Simulation summary

According to PBEsol ΔSCF on r2SCAN+rVV10 geometries, a surface Ta atom (bonded to 10 Ta, and to 3 C of the adsorbate; 0.2 Å above the adsorbate-free surface's top heavy atom) beside the adsorbed product of the step RuCp2 → Ru(C5H5)* + C5H5* on clean (110) surface of tantalum (areal coverage of 0.81 per square nanometer) (remark: its lab check passed, but had no case like this; the product may have lower forms) has a BE(Ta 4f7/2) relative to the Fermi edge with single-line experimental calibration of 22.02 eV and a Ta 4f7/2 core-level shift with respect to the substrate line of 0.45 eV.